Calculated properties

Formula  Space group  System  Functional  Remark  Heat of formation [eV atom⁻¹]
rhombohedral GeSb2S4  R-3m, rhombohedral  -  r2SCAN  -  -0.1
monoclinic Sn3GeSi3  Cm, monoclinic  -  PET-OMAD-S (machine-learned potential)  -  0.1
MgZnCl4  P-4m2  -  LDA  doubtful: it includes the strain energy of another functional's geometry  -1.6
orthorhombic Ni2CoSi6  Immm, orthorhombic  -  rSCAN  doubtful: it includes the strain energy of another functional's geometry  -0.4
Cu2GaBTe4  I-4  -  PBEsol  -  0.0
trigonal AlGaIn2N4  P3m1, trigonal  P3m1 order with 10% unlike pairs  PBEsol  doubtful: it includes the strain energy of another functional's geometry  -0.4
monoclinic MnKSi2O6  C2/c, monoclinic  -  PBE+U  -  -2.8
orthorhombic MoTa2CN2  Amm2, orthorhombic  -  PET-MAD-S 1.6 (machine-learned potential)  -  -0.8
Na3SeS2  P4/mmm  -  PBE  -  -0.6
AlLuO3  P3m1  -  MS2  doubtful: it includes the strain energy of another functional's geometry  -3.3
orthorhombic CoPdSi  Amm2, orthorhombic  -  PBE  doubtful: it includes the strain energy of another functional's geometry  -0.4
ReSSe  P-3m1  -  rev-vdW-DF2  -  -0.3